DFT-PBEsol predicts that the (100) NiCo2Si6 surface [Immm, #71] (5.7 Å thick) (remark: doubtful: it includes the strain energy of another functional's geometry) has a surface formation energy of 2.00 J/m².
PET-OMat-S (machine-learned potential) predicts that the (100) surface of TaAs (tantalum monoarsenide) [I4_1md, #109] (3.5 Å thick) has a surface formation energy of 1.66 J/m².
DFT-PBE predicts that the (001) TiLaGe2 surface [Cmcm, #63] (4.1 Å thick) (remark: doubtful: it includes the strain energy of another functional's geometry) has a surface formation energy of 1.22 J/m².
DFT-PBE predicts that the (11-20) surface of Co3ZnSi5 [P3m1] (3.8 Å film) has a surface formation energy of 1.50 J/m².
r²SCAN+rVV10 predicts that the (110) Al2GaScP4 surface [P4/mmm, #123] (7.7 Å thick) has a surface formation energy of 0.78 J/m².
DFT-r2SCAN gives the (0001) hcp elemental iron surface (15.4 Å thick) (remark: doubtful: it includes the strain energy of another functional's geometry) a surface formation energy of 3.16 J/m². When Fe (phase not stated) is measured, the mean surface energy is 2.1 J/m² (generally measured just below melting point).
DFT-PBE gives the (001) surface of osbornite (titanium(III) nitride) (6.4 Å thick) a surface formation energy of 1.21 J/m².
DFT-PBE gives the (110) surface of InBi (indium monobismuthide) [F-43m, #216] (9.5 Å thick) (remark: doubtful: it includes the strain energy of another functional's geometry) a surface formation energy of 0.23 J/m².
WC predicts that the (10-10) HfTi2CN2 surface [P-3m1, #164] (8.0 Å thick) (remark: doubtful: it includes the strain energy of another functional's geometry) has a surface formation energy of 3.39 J/m².
DFT-PBEsol gives the (010) surface of TiMo [Cmmm] (9.3 Å film) a surface formation energy of 2.39 J/m².
DFT-PBE predicts that the (100) surface of ZrTiSi2 [Pmn21] (3.7 Å film) has a surface formation energy of 1.88 J/m².
PET-MAD-S 1.6+D3(BJ) (machine-learned potential) predicts that the (11-20) surface of Zn5Se2Te3 [R3m] (6.3 Å film) has a surface formation energy of 0.51 J/m².
SevenNet-0+D3(BJ) (machine-learned potential) gives the (11-20) ZnMgO2 surface [P3m1, #156] (4.9 Å thick) a surface formation energy of 1.46 J/m².
SevenNet-l3i5+D3(BJ) (machine-learned potential) gives the (11-20) ZnMgSe2 surface [R3m, #160] (10.2 Å thick) a surface formation energy of 0.63 J/m².
DFT-PBEsol gives the (11-20) surface of HgZn3S4 [P3m1] (9.6 Å film) a surface formation energy of 0.33 J/m².
RPBE gives the (11-20) hexagonal yttrium sesquioxide surface [P-3m1, #164] (5.5 Å thick) a surface formation energy of 1.38 J/m². Measurements on Y2O3 (cubic, Ia-3) find a mean surface energy of 1.66 J/m² (surface enthalpy).